{"compound": "dimerized Si(100) (2×1) precovered with one H per dimer atom and loaded with an additional 5.1 HCl per nm²", "system": "recoil ejection of H from the surface, kick along the outward normal to the H atom, which has 1 H-Si bond to the surface and lies 1.55 Å below the highest atom, 1.18 nm² cell at 0 K", "method": "PBEsol on r²SCAN geometries", "remark": "the same calculation in r2SCAN missed its lab check on differences between elements' cohesive energies", "rigid dissociation energy for loss of neutral H (no atoms relaxed) [eV]": 3.81}
{"compound": "the reaction Si3H8* + Br* → SiH3SiH2SiH2* + HBr* on Si-terminated hexagonal MoSi2(10-11)", "method": "harmonic transition-state theory on optB88-vdW//rev-vdW-DF2", "remark": "the same calculation in rev-vdW-DF2 missed its lab check on barriers; a bond is so stretched that an adsorbate may be little more than its pieces", "base-10 logarithm of the per-site reverse rate constant in s⁻¹ at 300 °C and unit coverages": 2.5}
{"compound": "(11-20)-oriented α-AlF3", "system": "reaction AlI2* + F* + HI(g) → AlI3* + HF(g) at a top Al atom (originally bonded to 5 F), 1.39 nm² cell", "method": "r²SCAN+rVV10", "remark": "not checked against measurements; a state may be metastable", "ligand uptake energy (negative = exothermic) [eV]": 1.30}
{"compound": "4H-SiC", "system": "Ti_i defect, 4H polytype, charge +2, 2 unpaired electrons", "method": "HSE06 (partly with r²SCAN force constants) + T-matrix", "remark": "not checked against measurements; the defect's scattering is probably a little low; a charged defect's resonance can depend on the cell's size; leaves out scattering by the defect's spin or reorientation; from a small supercell, whose images affect the defect strongly", "lowest-lying phonon scattering resonance frequency, phase-shift derived, sharp or broad [THz]": 6.5}